{"formula": "Sc3ZrSb4", "sg": "Cmmm", "xc": "r²SCAN+rVV10", "permittivity at 633 nm (ε1)": 9.8, "permittivity at 633 nm (ε2)": 15}
{"formula": "NaPdPb", "sg": "Fmmm", "xc": "r2SCAN meta-GGA", "permittivity at 633 nm (ε1)": -5.6, "permittivity at 633 nm (ε2)": 18}
{"formula": "CuAu3Ga2", "sg": "Pmmn", "xc": "r2SCAN meta-GGA", "permittivity at 633 nm (ε1)": -18, "permittivity at 633 nm (ε2)": 19}
{"formula": "VRh6Ir2", "sg": "C2/m", "xc": "r2SCAN meta-GGA", "permittivity at 633 nm (ε1)": -24, "permittivity at 633 nm (ε2)": 42}